Calculated properties

Within GFN1-xTB (tight binding), Ge$_6$Si$_5$C$_3$ (Cm, monoclinic) is found to have a density of states N(E) averaged over approximately E$_F$ ± 0.4 eV of 0.070 states/eV per atom.
A neutral Ba-on-Ca antisite defect (Ba$_{\mathrm{Ca}}$) in ordered Ba$_{0.5}$Ca$_{0.5}$Mg$_{0.5}$Zn$_{0.5}$ (F$\bar{4}$3m, cubic) (32 atoms per supercell) was studied in DFT (PBEsol), where its density of states N(E) averaged over approximately E$_F$ ± 0.4 eV equals 0.829 states/eV per atom.
Within vdW-DF3-opt2, VWSn (I4/mmm) is found to have a density of states N(E) averaged over approximately E$_F$ ± 0.4 eV of 0.849 states/eV per atom.
Within r2SCAN meta-GGA, a neutral Pt-on-Ag antisite in PtAgCuAl3 (Pmm2) (24-atom cell) is found to have a density of states N(E) averaged over approximately E$_F$ ± 0.4 eV of 0.378 states/eV per atom.